DFT results

Task: estimate the r²SCAN on r²SCAN+rVV10 geometries result for a surface Mo atom (bonded to 10 Mo, and to C of the adsorbate; level with the adsorbate-free surface's top heavy atom; one of 3 alike) beside the adsorbed product of the step AlMe3 → AlMe2* + Me* on clean Mo(110) (coverage = 0.89/nm2) (remark: the product may have lower forms).
Answer: Bader charge of Mo (ground state) 0.14 e, Bader charge of Mo (with the core hole, counting its charge) -0.30 e and range of the initial-state Mo 3d5/2 shifts over the like atoms (highest less lowest) 0.07 eV